Cs3BaH5 (P-3m1) / DFT (LDA) / density 4.13 g/cm³
defect chalcopyrite HgIn2Se4 / DFT-r2SCAN / density 6.01 g/cm³ / energy above competing phases -28 meV/atom / cohesive energy 2.79 eV/atom; vs expt.: density = 6.3 g/cm³ (defect chalcopyrite)
LaP2 (P21/c, no. 14) / r2SCAN+rVV10 / density 4.89 g/cm³ / energy above competing phases 9 meV/atom / cohesive energy 5.05 eV/atom; vs expt.: LaP2 (high-temperature LaAs2 type, Cc): density = 4.86 g/cm³ (single crystal)
AcRh2Si2 (I4/mmm, no. 139) / DFT-r2SCAN / density 8.58 g/cm³ / cohesive energy 5.79 eV/atom / states at Fermi level 0.466 per eV per atom
Mo2MnB4 (Immm, no. 71), spin polarisation off / DFT-r2SCAN / density 7.58 g/cm³ / cohesive energy 5.87 eV/atom / states at Fermi level 0.624 per eV per atom
TlZr3N2 (P63/mmc, no. 194) / r2SCAN+rVV10 / density 8.98 g/cm³ / cohesive energy 6.41 eV/atom / states at Fermi level 0.484 per eV per atom
Na2ZnO2 (Pbcn, no. 60) / DFT-r2SCAN / density 3.68 g/cm³ / energy above competing phases -2 meV/atom / cohesive energy 3.40 eV/atom
MoAs2 (C2/m, no. 12) / DFT-r2SCAN / density 8.02 g/cm³ / energy above competing phases -18 meV/atom / cohesive energy 4.06 eV/atom / states at Fermi level 0.32 per eV per atom
ThRu3Si2 (P6/mmm, no. 191) / r2SCAN+rVV10 / density 10.08 g/cm³ / energy above competing phases 58 meV/atom / cohesive energy 6.79 eV/atom / states at Fermi level 0.52 per eV per atom
TlHCO2 (Pnna, no. 52) / DFT-r2SCAN / density 5.32 g/cm³ / energy above competing phases 106 meV/atom / cohesive energy 4.49 eV/atom
spinel CuRh2S4 (Fd-3m) / DFT-r2SCAN / density 5.61 g/cm³ / energy above competing phases -46 meV/atom / cohesive energy 4.38 eV/atom / states at Fermi level 0.75 per eV per atom; vs expt.: density = 5.48 g/cm³ (cuprorhodisite)
Nb6Mo3O18(SeO3)4(SeO4)2 (C2) / HSE06+D3 / density 4.30 g/cm³ / energy above competing phases 49 meV/atom
AlRh7V8O32 (C2/m, no. 12) / DFT-r2SCAN / density 4.87 g/cm³ / energy above competing phases 2 meV/atom / cohesive energy 5.52 eV/atom
gamma-MgH2 (Pbcn) / DFT-r2SCAN / density 1.47 g/cm³ / energy above competing phases -263 meV/atom / cohesive energy 2.39 eV/atom; vs expt.: MgH2 (P42/mnm): cohesive energy = 658.3 kJ/mol (enthalpy of atomisation at 298 K); MgH2 (TiO2 type, P42/mnm): density = 1.42 g/cm³
ZrGa2Ge (I4/mmm, no. 139) / DFT-r2SCAN / density 7.26 g/cm³ / energy above competing phases 94 meV/atom / cohesive energy 4.22 eV/atom / states at Fermi level 0.53 per eV per atom
HgCdO2 (R-3m) / r2SCAN+rVV10 / density 8.88 g/cm³ / energy above competing phases 9 meV/atom / cohesive energy 2.83 eV/atom
CuMo6S8 (P1, no. 1) / DFT-r2SCAN / density 5.54 g/cm³ / energy above competing phases 37 meV/atom / cohesive energy 4.83 eV/atom / states at Fermi level 0.60 per eV per atom
Cs5ScTh(AsO4)4 (P3m1, no. 156) / DFT-r2SCAN / density 4.49 g/cm³ / cohesive energy 4.81 eV/atom
K2PbBe2F8 (R-3m, no. 166) / DFT-r2SCAN / density 4.39 g/cm³ / energy above competing phases -11 meV/atom / cohesive energy 4.69 eV/atom; vs expt.: density = 4.29 g/cm³ (palmierite type, X-ray diffraction)
W2NiB2 (Immm) / DFT-r2SCAN / density 14.54 g/cm³ / energy above competing phases -36 meV/atom / cohesive energy 7.05 eV/atom / states at Fermi level 0.29 per eV per atom
cubic antiperovskite Mg3AsN / DFT-r2SCAN / density 3.62 g/cm³ / energy above competing phases -35 meV/atom / cohesive energy 3.45 eV/atom
NaLaS2 (I41/amd, no. 141) / DFT-r2SCAN / density 3.67 g/cm³ / energy above competing phases -59 meV/atom / cohesive energy 4.86 eV/atom
Ba2O(CO3) (Fmm2) / DFT-r2SCAN / density 4.91 g/cm³ / energy above competing phases 160 meV/atom / cohesive energy 5.67 eV/atom
CaScPd2 (Fm-3m, no. 225) / DFT-PBE / density 6.24 g/cm³ / energy above competing phases 66 meV/atom / cohesive energy 4.09 eV/atom / states at Fermi level 0.57 per eV per atom